dried a-SiO<sub>2</sub> slab with a free OH coverage of 1.4 nm⁻² and strained Si exposed at the surface, intact adsorbed MgCp2, at a coverage of 0.69/nm²
functional: r²SCAN on r²SCAN+rVV10 geometries
remark: one small patch, and a learned potential made the glass; the surface is metastable, as it has a lower form; partly dissociated, with a bond stretched by over 18%; at best metastable, as a reacted form is lower
ΔE<sub>vac</sub> relative to the adsorbate-free surface: -0.85 eV

bare TiO<sub>2</sub> anatase (101) surface, intact adsorbed iPrOH, at a coverage of 0.86/nm²
functional: r²SCAN on r²SCAN+rVV10 geometries
ΔE<sub>vac</sub> relative to the adsorbate-free surface: -0.71 eV

monoclinic HfO<sub>2</sub>(001) after amination, with bridge-bonded NH<sub>2</sub> at 3.8 nm⁻² and bridge-bonded OH at 3.8 nm⁻², reacted H2O (split into OH (on Hf) and H (on N)), at a coverage of 0.95/nm²
functional: r²SCAN on r²SCAN+rVV10 geometries
remark: the surface is metastable, as it has a lower form; other products may be lower
ΔE<sub>vac</sub> relative to the adsorbate-free surface: -0.44 eV

clean (110)-oriented In<sub>0.5</sub>Ga<sub>0.5</sub>As surface, intact adsorbed HfCl4, at a coverage of 0.69/nm²
functional: r²SCAN on r²SCAN+rVV10 geometries
remark: the alloy is an ordered stand-in
ΔE<sub>vac</sub> relative to the adsorbate-free surface: 0.41 eV